| Formula | Space group | Theory | Formation energy from the elements [eV per atom] |
|---|---|---|---|
| Ti15OsS32 | Cm, monoclinic | r2SCAN | -1.4 |